Relaxed structures from a DFT study of the reaction Ti* + NbCl5(g) → [1 Nb in Ti's place, with 1 Cl adsorbed]* + TiCl4(g) at a top Ti atom (originally bonded to 5 O) on bare anatase TiO2(101)

They can include metastable forms and reference structures, such as a clean host or a free molecule. Learned potentials proposed many of the starting structures, and made any amorphous part.

A slab (ClNbO128Ti63), relaxed in r2SCAN+rVV10 with the first 48 atoms held:
193
Lattice="12.7285 0 0 -3.7716 12.1569 0 0 0 32.5" pbc="T T F"
O 11.499 0.903 6
O 6.255 2.423 6
O 1.01 3.942 6
O 8.494 5.462 6
O 3.249 6.982 6
O -1.995 8.501 6
O 5.488 10.021 6
O 0.244 11.54 6
O 8.688 0.63 6.66
O 3.443 2.15 6.66
O 10.927 3.67 6.66
O 5.682 5.189 6.66
O 0.438 6.709 6.66
O 7.922 8.229 6.66
O 2.677 9.748 6.66
O -2.568 11.268 6.66
Ti 2.732 0.33 6.878
Ti 10.216 1.849 6.878
Ti 4.971 3.369 6.878
Ti -0.273 4.889 6.878
Ti 7.211 6.408 6.878
Ti 1.966 7.928 6.878
Ti 9.45 9.448 6.878
Ti 4.205 10.967 6.878
Ti 12.449 0.203 7.408
O 1.151 1.494 7.402
Ti 7.205 1.722 7.408
O 8.635 3.014 7.402
Ti 1.96 3.242 7.408
O 3.39 4.533 7.402
Ti 9.444 4.762 7.408
O -1.854 6.053 7.402
Ti 4.199 6.281 7.408
O 5.63 7.573 7.402
Ti -1.045 7.801 7.408
O 0.385 9.092 7.402
Ti 6.439 9.32 7.408
O 7.869 10.612 7.402
Ti 1.194 10.84 7.408
O 2.624 12.132 7.402
O 10.98 1.286 8.378
O 5.735 2.806 8.378
O 0.491 4.326 8.378
O 7.974 5.845 8.378
O 2.73 7.365 8.378
O -2.515 8.884 8.378
O 4.969 10.404 8.378
O -0.276 11.924 8.378
O 7.549 1.467 9.45
O 2.303 2.99 9.447
O 9.788 4.509 9.448
O 4.54 6.029 9.449
O -0.698 7.549 9.45
O 6.781 9.071 9.449
O -3.707 12.108 9.447
O 1.543 10.583 9.466
Ti 11.384 0.987 10.321
Ti 6.138 2.505 10.322
Ti 0.896 4.027 10.321
Ti 8.378 5.548 10.321
Ti 3.132 7.069 10.321
Ti -2.108 8.588 10.322
Ti 5.37 10.107 10.321
Ti 0.148 11.611 10.316
O 4.701 1.22 10.382
O -0.549 2.747 10.377
O 6.937 4.264 10.379
O 1.693 5.785 10.38
O 9.178 7.304 10.379
O 3.932 8.823 10.385
O -1.306 10.342 10.382
O 6.17 11.863 10.38
O 2.374 0.593 10.923
O 9.857 2.112 10.933
O 4.613 3.63 10.925
O -0.631 5.154 10.933
O 6.851 6.673 10.921
O 1.61 8.191 10.942
O 9.093 9.713 10.925
O 3.848 11.228 10.942
Ti 8.429 0.823 10.989
Ti 3.182 2.333 10.983
Ti 10.669 3.861 10.985
Ti 5.424 5.377 10.982
Ti 0.178 6.9 10.989
Ti 7.666 8.42 10.982
Ti 2.431 9.93 11.039
Ti -2.82 11.463 10.983
O 12.242 0.359 11.841
O 6.995 1.875 11.845
O 1.75 3.395 11.841
O 9.234 4.918 11.842
O 3.992 6.444 11.847
O -1.252 7.957 11.845
O 6.222 9.472 11.846
O 0.988 10.992 11.859
O 3.523 2.088 12.95
O 5.762 5.133 12.943
O 7.999 8.169 12.943
O -2.485 11.21 12.95
O 8.766 0.563 12.959
O 11.007 3.611 12.952
O 0.526 6.654 12.959
O 2.77 9.68 13.006
Ti 12.579 0.108 13.806
Ti 7.331 1.622 13.813
Ti 2.089 3.147 13.806
Ti 9.573 4.667 13.808
Ti 4.321 6.193 13.802
Ti -0.912 7.711 13.813
Ti 6.56 9.231 13.802
Ti 1.352 10.725 13.802
O 5.907 0.329 13.876
O 0.66 1.856 13.865
O 8.147 3.371 13.865
O 2.894 4.901 13.86
O 10.389 6.413 13.865
O 5.137 7.936 13.902
O -0.098 9.455 13.876
O 7.371 10.977 13.86
O 11.065 1.226 14.413
O 5.82 2.74 14.408
O 0.574 4.262 14.413
O 8.06 5.782 14.405
O -2.427 8.823 14.408
O -0.192 11.862 14.423
Ti 4.372 1.45 14.472
Ti -0.867 2.981 14.474
Ti 6.62 4.493 14.455
Ti 1.371 6.017 14.482
O 2.823 7.296 14.468
Ti 8.864 7.54 14.455
O 5.062 10.336 14.468
Ti -1.623 10.588 14.471
Ti 5.852 12.101 14.482
Ti 3.645 9.035 14.626
O 2.968 2.501 15.342
O 10.452 4.02 15.347
O 5.206 5.525 15.332
O 7.46 8.584 15.332
O -3.044 11.618 15.342
O 8.207 0.979 15.353
O -0.038 7.064 15.353
O 2.188 10.108 15.386
O 4.783 1.181 16.422
O -0.467 2.686 16.421
O 7.016 4.214 16.407
O 1.739 5.694 16.426
O 9.249 7.244 16.408
O -1.245 10.276 16.421
O 6.271 11.846 16.426
O 3.987 8.783 16.545
Ti 5.538 5.288 17.341
Ti 7.785 8.337 17.341
Ti 2.519 9.865 17.346
Ti 8.544 0.746 17.393
O 1.875 0.961 17.378
Ti 3.308 2.247 17.383
O 9.353 2.491 17.388
Ti 10.784 3.776 17.387
O 4.103 4.004 17.382
O -1.142 5.523 17.388
Ti 0.286 6.813 17.392
O 6.313 7.069 17.375
O 1.1 8.559 17.409
O 8.585 10.088 17.382
Ti -2.7 11.369 17.382
O 3.345 11.607 17.409
Ti 5.535 0.611 17.924
Ti 0.291 2.128 17.923
Ti 7.769 3.658 17.919
Ti 2.497 5.136 17.925
Ti 10.003 6.689 17.919
Ti -0.478 9.726 17.924
Ti 7.029 11.286 17.925
O 7.066 1.837 18.144
O 9.301 4.868 18.143
O 4.019 6.374 18.113
O -1.195 7.9 18.144
O 6.297 9.466 18.113
O 1.028 10.963 18.11
O 12.324 0.311 18.156
O 1.82 3.331 18.157
Nb 4.793 8.189 18.354
O 9.498 0.046 18.802
O 4.25 1.56 18.797
O 11.734 3.075 18.795
O 6.476 4.611 18.768
O 1.236 6.109 18.801
O 8.709 7.643 18.768
O -1.765 10.673 18.797
O 3.367 9.24 18.906
Cl 5.498 7.669 20.506

A slab (ClNbO128Ti63), relaxed in r2SCAN+rVV10 with the first 48 atoms held:
193
Lattice="12.7285 0 0 -3.7716 12.1569 0 0 0 32.5" pbc="T T F"
O 11.499 0.903 6
O 6.255 2.423 6
O 1.01 3.942 6
O 8.494 5.462 6
O 3.249 6.982 6
O -1.995 8.501 6
O 5.488 10.021 6
O 0.244 11.54 6
O 8.688 0.63 6.66
O 3.443 2.15 6.66
O 10.927 3.67 6.66
O 5.682 5.189 6.66
O 0.438 6.709 6.66
O 7.922 8.229 6.66
O 2.677 9.748 6.66
O -2.568 11.268 6.66
Ti 2.732 0.33 6.878
Ti 10.216 1.849 6.878
Ti 4.971 3.369 6.878
Ti -0.273 4.889 6.878
Ti 7.211 6.408 6.878
Ti 1.966 7.928 6.878
Ti 9.45 9.448 6.878
Ti 4.205 10.967 6.878
Ti 12.449 0.203 7.408
O 1.151 1.494 7.402
Ti 7.205 1.722 7.408
O 8.635 3.014 7.402
Ti 1.96 3.242 7.408
O 3.39 4.533 7.402
Ti 9.444 4.762 7.408
O -1.854 6.053 7.402
Ti 4.199 6.281 7.408
O 5.63 7.573 7.402
Ti -1.045 7.801 7.408
O 0.385 9.092 7.402
Ti 6.439 9.32 7.408
O 7.869 10.612 7.402
Ti 1.194 10.84 7.408
O 2.624 12.132 7.402
O 10.98 1.286 8.378
O 5.735 2.806 8.378
O 0.491 4.326 8.378
O 7.974 5.845 8.378
O 2.73 7.365 8.378
O -2.515 8.884 8.378
O 4.969 10.404 8.378
O -0.276 11.924 8.378
O 7.548 1.471 9.447
O 9.787 4.51 9.447
O 4.544 6.028 9.448
O -0.705 7.548 9.449
O 6.786 9.068 9.45
O 1.534 10.592 9.444
O 2.305 2.986 9.451
O -3.701 12.103 9.467
Ti 11.416 0.966 10.316
Ti 6.142 2.507 10.321
Ti 0.893 4.022 10.323
Ti 8.382 5.546 10.322
Ti 3.132 7.064 10.322
Ti -2.111 8.588 10.321
Ti 5.379 10.111 10.323
Ti 0.114 11.633 10.317
O 4.698 1.225 10.38
O -0.541 2.739 10.382
O 6.936 4.266 10.378
O 1.694 5.782 10.379
O 9.178 7.304 10.381
O 3.933 8.823 10.376
O -1.312 10.342 10.388
O 6.178 11.86 10.381
O 2.376 0.592 10.942
O 9.857 2.113 10.922
O 4.614 3.632 10.936
O -0.631 5.15 10.923
O 6.853 6.672 10.934
O 1.607 8.192 10.919
O 9.094 9.708 10.943
O 3.849 11.232 10.919
Ti 8.441 0.829 10.981
Ti 3.186 2.345 10.991
Ti 10.667 3.848 10.981
Ti 5.424 5.382 10.984
Ti 0.179 6.895 10.983
Ti 7.661 8.419 10.988
Ti 2.424 9.94 10.961
Ti -2.815 11.445 11.063
O 6.999 1.878 11.842
O 1.754 3.396 11.847
O 9.235 4.913 11.843
O 3.99 6.433 11.843
O -1.252 7.962 11.848
O 6.234 9.476 11.845
O 0.977 10.994 11.845
O 12.239 0.355 11.86
O 8.771 0.567 12.947
O 11.012 3.608 12.947
O 0.52 6.649 12.944
O 2.753 9.693 12.926
O 3.526 2.083 12.963
O 5.767 5.13 12.956
O 8.01 8.168 12.962
O -2.476 11.202 13.001
Ti 12.631 0.069 13.817
Ti 7.34 1.624 13.805
Ti 2.087 3.139 13.816
Ti 9.582 4.661 13.806
Ti 4.329 6.181 13.812
Ti -0.921 7.712 13.801
O 5.14 7.934 13.849
Ti 6.58 9.228 13.818
Ti 1.285 10.766 13.778
O 5.901 0.339 13.865
O 0.671 1.843 13.876
O 8.148 3.373 13.869
O 2.909 4.889 13.869
O 10.381 6.416 13.866
O -0.101 9.451 13.907
O 7.391 10.964 13.879
O 11.064 1.222 14.411
O 5.826 2.747 14.415
O 0.58 4.256 14.411
O 8.065 5.776 14.426
O 2.816 7.303 14.403
Ti 3.617 9.064 14.403
O 5.059 10.339 14.412
Ti 4.386 1.471 14.487
Ti -0.868 2.956 14.466
Ti 6.622 4.502 14.473
Ti 1.373 6.01 14.461
Ti 8.857 7.533 14.483
O -2.424 8.811 14.46
O -0.179 11.857 14.467
Ti 5.871 12.107 14.467
Ti -1.597 10.541 14.686
O 8.222 0.975 15.34
O 10.459 4.01 15.339
O -0.036 7.039 15.334
O 2.222 10.101 15.326
O 2.968 2.5 15.359
O 5.218 5.545 15.355
O 7.44 8.566 15.361
O -3.056 11.622 15.393
O 4.809 1.225 16.433
O -0.459 2.672 16.413
O 7.019 4.197 16.434
O 1.788 5.73 16.408
O 9.236 7.22 16.438
O 4.029 8.736 16.378
O 6.265 11.794 16.42
O -1.254 10.286 16.529
Ti 0.282 6.834 17.349
Ti 2.397 9.921 17.29
Ti 8.558 0.717 17.379
O 1.896 0.953 17.429
Ti 3.306 2.249 17.396
O 9.367 2.471 17.369
Ti 10.805 3.757 17.377
O 4.117 4.018 17.41
Ti 5.566 5.245 17.394
O -1.132 5.505 17.364
O 6.357 7.027 17.431
Ti 7.83 8.314 17.401
O 1.083 8.575 17.357
O 8.586 10.058 17.425
Ti -2.648 11.329 17.403
O 3.348 11.612 17.365
Ti 5.559 0.646 17.933
Ti 0.296 2.105 17.915
Ti 7.807 3.63 17.93
Ti 2.495 5.156 17.925
Ti 10.028 6.651 17.931
Ti 7.047 11.274 17.924
Nb 4.731 8.233 17.959
O 12.304 0.31 18.133
O 1.819 3.348 18.129
O -1.213 7.873 18.109
O 1.036 10.998 18.052
O 7.099 1.823 18.173
O 9.323 4.836 18.166
O 4.062 6.385 18.202
O 6.299 9.413 18.196
Ti -0.443 9.66 18.372
O 9.5 0.021 18.794
O 4.264 1.569 18.809
O 11.749 3.064 18.79
O 6.508 4.57 18.806
O 1.227 6.123 18.773
O 8.745 7.609 18.812
O 3.41 9.214 18.794
O -1.832 10.692 18.896
Cl 0.327 9.189 20.42
